Simulation summary

Cd2 Mg1 S3 [Cmc2_1], electron carriers; HSE06 with spin–orbit coupling; Seebeck coefficient at 900 K and a carrier concentration of 1e+18 cm⁻³ -446 μV/K; Seebeck coefficient at 900 K and a carrier concentration of 1e+19 cm⁻³ -253 μV/K; Seebeck coefficient at 900 K and a carrier concentration of 1e+20 cm⁻³ -95 μV/K
barium dysprosium niobate [Fm-3m], valence-band holes; HSE; Seebeck coefficient at 900 K and a carrier concentration of 1e+18 cm⁻³ 852 μV/K; Seebeck coefficient at 900 K and a carrier concentration of 1e+19 cm⁻³ 654 μV/K; Seebeck coefficient at 900 K and a carrier concentration of 1e+20 cm⁻³ 456 μV/K; Seebeck coefficient at 900 K and a carrier concentration of 1e+21 cm⁻³ 258 μV/K
Cd1 O6 Sr2 U1 [P2_1/c], valence-band holes; HSE06 with spin–orbit coupling; Seebeck coefficient at 900 K and a carrier concentration of 1e+18 cm⁻³ 792 μV/K; Seebeck coefficient at 900 K and a carrier concentration of 1e+19 cm⁻³ 594 μV/K; Seebeck coefficient at 900 K and a carrier concentration of 1e+20 cm⁻³ 396 μV/K; Seebeck coefficient at 900 K and a carrier concentration of 1e+21 cm⁻³ 200 μV/K
Ba1 Mg2 Si2 [I4/mmm], valence-band holes; r2SCAN with spin–orbit coupling (remark: The undoped crystal's own electrons and holes change the coefficient by 10 μV/K or more up to 10²¹ per cm³ at 300 K, up to 10²¹ at 600 K and up to 10²¹ at 900 K, and the second set's often at heavier doping and lower temperature too. Those values, of which some even have their sign reversed, hang on the overlap, and on giving electrons and holes the same relaxation time. r2SCAN can close a real gap. HSE06 gives these bands no gap); Seebeck coefficient at 900 K and a carrier concentration of 1e+18 cm⁻³ -11 μV/K; Seebeck coefficient at 900 K and a carrier concentration of 1e+19 cm⁻³ -10 μV/K; Seebeck coefficient at 900 K and a carrier concentration of 1e+20 cm⁻³ -6 μV/K; Seebeck coefficient at 900 K and a carrier concentration of 1e+21 cm⁻³ 27 μV/K
Cd1 Cu2 S3 Si1 Te1 [Cm], electron carriers; r2SCAN with spin–orbit coupling; Seebeck coefficient at 900 K and a carrier concentration of 1e+18 cm⁻³ -461 μV/K; Seebeck coefficient at 900 K and a carrier concentration of 1e+19 cm⁻³ -279 μV/K; Seebeck coefficient at 900 K and a carrier concentration of 1e+20 cm⁻³ -142 μV/K
V2O5 [C2/m], holes; HSE06 with spin–orbit coupling; Seebeck coefficient at 900 K and a carrier concentration of 1e+19 cm⁻³ 643 μV/K; Seebeck coefficient at 900 K and a carrier concentration of 1e+21 cm⁻³ 246 μV/K
Ba3 Si2 Sr1 [Pmc2_1], electron carriers; HSE06 with spin–orbit coupling; Seebeck coefficient at 900 K and a carrier concentration of 1e+18 cm⁻³ -224 μV/K; Seebeck coefficient at 900 K and a carrier concentration of 1e+19 cm⁻³ -356 μV/K; Seebeck coefficient at 900 K and a carrier concentration of 1e+20 cm⁻³ -214 μV/K; Seebeck coefficient at 900 K and a carrier concentration of 1e+21 cm⁻³ -99 μV/K
Ba2 Cu2 Hf1 S5 [C2/m], electron carriers; HSE06 with spin–orbit coupling; Seebeck coefficient at 900 K and a carrier concentration of 1e+18 cm⁻³ -593 μV/K; Seebeck coefficient at 900 K and a carrier concentration of 1e+19 cm⁻³ -413 μV/K; Seebeck coefficient at 900 K and a carrier concentration of 1e+20 cm⁻³ -224 μV/K; Seebeck coefficient at 900 K and a carrier concentration of 1e+21 cm⁻³ -64 μV/K